Calculated properties

Formula	Space group	System	Theory	Remark	Result
lithium indium oxide (LiInO2)	Fd-3m, #227	-	r2SCAN+rVV10	-	energy of formation -1.97 eV/atom
Fe3Ni4Zn	P4/mmm	-	r²SCAN	-	volume 11.4 Å³/atom
Ta6MoN7 (10-10) surface	P-62m, #189	-	r²SCAN	-	surface energy 2.99 J/m2
Bi2Ge3O9	P63/m, #176	-	r²SCAN	-	calculated least direct gap 3.71 eV
pyrochlore Pb2Ru2O7 (110) surface	-	-	r²SCAN	-	surface energy 0.83 J/m2
Ti3Mo2Ru2	R-3m	-	r²SCAN	-	bulk modulus 221 GPa
Cs3CuWS5	P21/m	-	r2SCAN+rVV10	-	net moment 0.00 μB/atom
La6As2PF6	P-31m, #162	-	r²SCAN	-	energy of formation -3.11 eV/atom
monoclinic lanthanum tantalate	-	-	r²SCAN	-	electron self-trapping energy 0.05 eV; depth of the self-trapped electron's level 1.44 eV
GdTiNbO6	P21/c	-	r²SCAN	-	net moment 0.00 μB/atom
Li11Ti24N36	Cmm2, #35	-	r²SCAN	-	density 4.28 g/cm³; energy above competing phases 68 meV/atom; cohesive energy 5.81 eV/atom; states at Fermi level 0.15 per eV per atom
Rb2CaZn2Si2H10 (011) surface	P-1, #2	-	r²SCAN	-	surface energy 0.25 J/m2
ditellurium pentoxide (Te2O5)	P21, #4	neutral O monovacancy (V_O)	r2SCAN with the RPA's correction	-	energy of a vacancy of O with the RPA's correction 1.04 eV
Gd3NSe3 (100) surface	Pnma, #62	-	r2SCAN+rVV10	-	surface energy 0.52 J/m2
lanthanum oxynitrate (LaO(NO3))	P-62m, #189	-	r²SCAN	-	volume 13.1 Å³/atom
Ca2DyTaO6	R3, #146	-	HSE	4f levels left out	calculated least direct gap 6.39 eV